According to rev-vdW-DF2, an ordered monolayer of the carboxylic acid C13H26O2 (R-COOH → RCOO* + ½ H2, R = dodecyl) on (100) face of bare copper (3.94 molecules per square nanometre, with 1 in the computational cell) (remark: not checked against measurements) has an energy change per molecule on reaction of the gas with the uncoated surface (negative if energy is released) of -1.87 eV, an area-normalised energy of reaction between the uncoated substrate and the vapour (negative when exothermic) of -7.4 eV/nm² and a WF of the uncoated surface of 4.82 eV.